Task: estimate the r²SCAN result for Co3Al2Si3 [P-1].
Answer: log moment slope with log volume 2.75 and hydrostatic bulk modulus 163 GPa

Q: What does r²SCAN give for MoCrAs4 [Cm]?
A: The log moment slope with log volume is 2.16 and the hydrostatic bulk modulus is 109 GPa.

Task: estimate the r²SCAN result for tetragonal FeCeGe3 [I4mm, no. 107].
Answer: log moment slope with log volume 5.02 and hydrostatic bulk modulus 68.9 GPa

Q: What does r2SCAN+rVV10 give for monoclinic TiMnTe4 [C2/m, no. 12]?
A: The log moment slope with log volume is 0.43 and the hydrostatic bulk modulus is 31.7 GPa.

Task: estimate the r²SCAN result for tetragonal Al2MoV5 [I4/mmm, no. 139].
Answer: log moment slope with log volume 3.01 and hydrostatic bulk modulus 154 GPa

Q: What does r²SCAN give for tetragonal RuNi3Y4Si4 [P-4m2, no. 115]?
A: The log moment slope with log volume is 1.14 and the hydrostatic bulk modulus is 98.6 GPa.

Task: estimate the r²SCAN result for ScZrFeGe2 [C2/m].
Answer: log moment slope with log volume 1.12 and hydrostatic bulk modulus 119 GPa

Task: estimate the r²SCAN result for Mn2VTe4 [C2/m].
Answer: log moment slope with log volume 0.34 and hydrostatic bulk modulus 53.2 GPa

Q: What does r²SCAN give for monoclinic CoFe5 [C2/m, no. 12]?
A: The log moment slope with log volume is 0.46 and the hydrostatic bulk modulus is 191 GPa.

Task: estimate the r²SCAN result for hexagonal Ga2CoY6 [P-62m, no. 189].
Answer: log moment slope with log volume 1.43 and hydrostatic bulk modulus 54.9 GPa

Task: estimate the r²SCAN result for monoclinic Mn2Ca2C2N [C2/m, no. 12].
Answer: log moment slope with log volume 1.20 and hydrostatic bulk modulus 108 GPa

Q: What does r²SCAN give for orthorhombic Zn5Ti [Cmmm, no. 65]?
A: The log moment slope with log volume is 4.25 and the hydrostatic bulk modulus is 104 GPa.

Q: What does r²SCAN give for Mn17Si2C4 [P21/m]?
A: The log moment slope with log volume is 1.42 and the hydrostatic bulk modulus is 115 GPa.

Q: What does r²SCAN give for Zr2PdGa [Amm2]?
A: The log moment slope with log volume is 5.32 and the hydrostatic bulk modulus is 128 GPa.

Task: estimate the r²SCAN result for tetragonal Co3WTi4 [P4/mmm, no. 123].
Answer: log moment slope with log volume 2.03 and hydrostatic bulk modulus 168 GPa

Q: What does r2SCAN+U give for monoclinic CrAg3F7 [Cm, no. 8]?
A: The log moment slope with log volume is 0.07 and the hydrostatic bulk modulus is 57.8 GPa.

Task: estimate the r²SCAN result for rhombohedral IrFeTi2Sb2 [R3m, no. 160].
Answer: log moment slope with log volume 3.28 and hydrostatic bulk modulus 131 GPa

Task: estimate the r²SCAN result for rhombohedral MnNiS3 [R-3, no. 148].
Answer: log moment slope with log volume 1.23 and hydrostatic bulk modulus 92.0 GPa

Task: estimate the r²SCAN result for trigonal RuHfBaO6 [P312, no. 149].
Answer: log moment slope with log volume 0.11 and hydrostatic bulk modulus 78.7 GPa

Q: What does r2SCAN+U give for rhombohedral Ni2MgSbO6 [R3, no. 146]?
A: The log moment slope with log volume is 0.52 and the hydrostatic bulk modulus is 175 GPa.

Task: estimate the r²SCAN result for orthorhombic NiCoCr2 [Pmmm, no. 47].
Answer: log moment slope with log volume 2.09 and hydrostatic bulk modulus 116 GPa

Task: estimate the r2SCAN+U result for tetragonal MoV2O6 [P42/mnm, no. 136].
Answer: log moment slope with log volume 0.73 and hydrostatic bulk modulus 252 GPa

Task: estimate the r²SCAN result for monoclinic Fe2CoSe4 [C2/m, no. 12].
Answer: log moment slope with log volume 0.22

Task: estimate the r2SCAN+U result for monoclinic lutetium nickelate.
Answer: log moment slope with log volume 1.16 and hydrostatic bulk modulus 201 GPa

Q: What does r²SCAN give for tetragonal Mn2CrGeC [I4/mcm, no. 140]?
A: The log moment slope with log volume is 1.79 and the hydrostatic bulk modulus is 113 GPa.

Q: What does r²SCAN give for tetragonal Al4AuFe3 [P4/mmm, no. 123]?
A: The log moment slope with log volume is 2.30 and the hydrostatic bulk modulus is 131 GPa.

Task: estimate the r²SCAN result for hexagonal Al3RhCo2Hf3 [P-62m, no. 189].
Answer: log moment slope with log volume 3.10 and hydrostatic bulk modulus 152 GPa

Q: What does r²SCAN give for hexagonal Al3FeTi3Ge2 [P-62m, no. 189]?
A: The log moment slope with log volume is 6.32 and the hydrostatic bulk modulus is 124 GPa.

Q: What does r²SCAN give for tetragonal Rh4Ni4Co [I4/mmm, no. 139]?
A: The log moment slope with log volume is 1.55 and the hydrostatic bulk modulus is 224 GPa.

Q: What does r²SCAN give for monoclinic CoHf3Si3 [C2/m, no. 12]?
A: The log moment slope with log volume is 2.95 and the hydrostatic bulk modulus is 168 GPa.

Q: What does r²SCAN give for schreibersite (NiFe2P)?
A: The log moment slope with log volume is 0.89 and the hydrostatic bulk modulus is 182 GPa.

Q: What does r²SCAN give for orthorhombic Fe2Ba2N3 [Cmce, no. 64]?
A: The log moment slope with log volume is 0.59 and the hydrostatic bulk modulus is 74.9 GPa.